First-principles data

crystal  symmetry  theory  d ln M/d ln V  bulk modulus [GPa]
Y-Sc-Zn compound Y5ScZn4  Pmmm  r2SCAN meta-GGA  0.16  59.4
Hf-V-Al compound Hf2VAl3  R-3m  r2SCAN meta-GGA  1.23  128
europium iridium boride EuIr2B2  Fddd  r2SCAN meta-GGA  0.02  187
Fe-Zn compound Fe4Zn5  I4/mmm  r2SCAN meta-GGA  0.58  124